First-principles data

intermetallic WAlBi in I4mm, (100) surface plane, 8.8 Å film
functional: PBE
average nearest-neighbor distance: 2.712 Å
distance between the top and bottom atomic planes of the slab: 7.470 Å
min. internuclear distance: 2.553 Å

SnGeTe2 in C2/m, (11-20) surface, 8.6 Å film
functional: PBEsol
surface energy σ: 0.3 J m⁻²